Simulation summary

| crystal | space group | functional | result |
|---|---|---|---|
| Cs3Sr2PaS6 | C2/m | r²SCAN+rVV10 | hole mass 3° off the a-axis 2.4 m_0; b-axis hole effective mass 2.8 m_0; m_h at 3° to the (001) plane normal 4.1 m_0 |
| BiTa3O9 | P21/m | r²SCAN | principal component of the electric field gradient at the bismuth site 15.0 ×10²¹ V/m²; EFG asymmetry parameter η at the Bi site 0.24; absolute value of the nuclear quadrupole coupling constant of bismuth 153 MHz; position of the highest-frequency peak in the bismuth NQR spectrum 25.4 MHz |
| Ni2CuGa2 | P4/mbm | r²SCAN | elastic stiffness constant C11 194 GPa; elastic stiffness constant C12 152 GPa; elastic stiffness constant C13 132 GPa; elastic stiffness constant C33 214 GPa; elastic stiffness constant C44 80.0 GPa; elastic stiffness constant C66 47.1 GPa |
| SrScZn17 | R3m | r²SCAN | CIELAB lightness L* 84; colour parameter a* -1; b* coordinate in CIELAB colour space -5; metric chroma C*_ab 5 |